Simulation summary

With r²SCAN+rVV10, we obtain for the 180° domain wall parallel to (10-10) in AlN (wurtzite, P6_3mc) (IDB* zigzag inversion domain boundary, -1% biaxial strain perpendicular to the c axis) a mean Al bond length in the bulk-like region of a domain of 1.879 angstrom, a mean Al bond length at the domain wall of 1.872 angstrom and an average bond distance around Al in the transition state of domain-wall migration of 1.864 angstrom.